Computed values

SiO2 on Si(001) (model 3), Si dangling bond (backed by three Si, a centre of the Pb family) near the interface, 0.9 Å into the Si from interface 1, total charge 0, reaction: Si-H + HF → Si-F + H2 by r2SCAN+rVV10 (remark: one path at one site in one model; not checked against measurements) → energy of the initial state relative to the neutral passivated site alone and HF in the gas -0.48 eV, energy of the transition state relative to the neutral passivated site alone and HF in the gas 1.05 eV, reaction energy from separated reactants to separated products -1.01 eV